At the HSE level, NbSbO5 (space group C2) (temperature: 300) shows a lattice thermal conductivity along the c axis at 300 K (BTE, HSE06) of 14.50 W/(m K).
According to r2SCAN, quasi-harmonic to first order, BaMg2Si2O7 (space group Cmcm) has a mean linear thermal expansion coefficient at 300 K from r2SCAN of -0.3 ×10⁻⁶ K⁻¹, a r2SCAN Grüneisen parameter γ at 300 K of -0.03, an isochoric temperature derivative of pressure at 300 K from r2SCAN of -0.06 MPa/K, a r2SCAN a-axis CTE at 300 K of 6.4 ×10⁻⁶ K⁻¹, an axial thermal expansivity along b at T = 300 K from r²SCAN of -30.4 ×10⁻⁶ K⁻¹ and an αc (300 K, r²SCAN) of 23.2 ×10⁻⁶ K⁻¹.
According to r2SCAN+rVV10, KNb₃O₈ (space group No. 63) has a calculated density of 4.14 g cm⁻³, an energy relative to competing phases of 18 meV per atom and a cohesive energy Ec of 6.55 eV/atom.
According to r²SCAN, the Al₄Cu₃Ga₃(321) surface (space group No. 229) has a surface energy per unit area of 0.8 J m⁻².
At the HSE level, tetragonal perovskite O₃RbTa (temperature: 300) shows a lattice thermal conductivity along the most conductive direction at 300 K from the Boltzmann transport equation with HSE06 of 10.80 W/(m K), an isotopically pure mean κL at 300 K (HSE06, BTE) of 8.72 W/(m K), a proportion of heat-carrying phonon scattering due to 4-phonon interactions at 300 K (Peierls-Boltzmann equation, HSE06 hybrid functional) of 15.2 %, a phonon mean free path at 50% cumulative lattice thermal conductivity at 300 K (BTE, HSE06) of 8.6 nm, an a-axis lattice thermal conductivity at 300 K (BTE, HSE06) of 10.80 W/(m K) and a lattice thermal conductivity along the b axis at 300 K from the Boltzmann transport equation with HSE06 of 10.80 W/(m K).
At the r2SCAN+rVV10 level, the Bi₂Co₃LiSnZr₃(101̄4) surface (space group No. 156) (no spin) (remark: may be polar) shows a surface energy per unit area of 1.8 J m⁻².
According to r²SCAN, the Bi₂O₇Ti₂(101) surface (space group No. 92) has a surface energy per unit area of 0.8 J m⁻².
At the HSE level, AlRu₄SiTaTi (space group No. 123) shows a theoretical direct band gap of 0.56 eV, a calculated density of 10.40 g cm⁻³ and an energy relative to competing phases of 22 meV per atom.
At the HSE level, TlRh5S8 (space group P-1) shows a theoretical direct band gap of 1.25 eV.
At the r²SCAN level, SnBi2Sb2 (space group P-3m1) shows a product of bulk resistivity and electron mean free path of 55.1 10⁻¹⁶ Ω m², a ρλ along the best axis of 49.6 10⁻¹⁶ Ω m², a resistivity–mean free path product along the least favorable axis of 71.2 10⁻¹⁶ Ω m² and a spin polarization P of the electric current (P < 0 for minority spin) of 0.00 %.
According to r²SCAN, B₄Mn (space group No. 194) has a G of 225 GPa and a Young's modulus (Y) of 529 GPa.
At the r²SCAN level, C₁₂Mo₄Re₃W₅ (space group No. 174) shows a ΔHf of -0.1 eV/atom.
According to the bands' velocities (r2SCAN, with PBEsol's spin-orbit correction), Cd₂PdPt (space group No. 123) (spin-orbit: if heavy) has a bare plasma frequency from the r2SCAN functional, after any correction for spin-orbit effects of 6.82 eV.
At the r2SCAN+DMFT at 600 K, paramagnetic, with an assumed rate for phonons level, NiO₈Rh₃Sr₂ (space group No. 166) (double counting: following, bands: r2scan, kelvin: 600) (remark: with mostly assumed scattering) shows a ρ_DMFT(600 K) of 1253 micro-ohm cm and a S (DMFT, 600 K) of 55 μV/K.
At the r²SCAN level, YZrN2 (space group R-3m) shows a magnetization M of 0.0 μ_B/atom.
At the r2SCAN+rVV10 level, the Br₃CsF₂MoO(101̄) surface (space group No. 2) shows a surface energy per unit area of 0.1 J m⁻².